Computed values

Calculations on the point defect Pb_Al in ScTiCu4GaAl (space group #123) (1 in 4) with AM05 (remark: doubtful: it includes the strain energy of another functional's geometry) yield a substitution energy of 1.73 eV.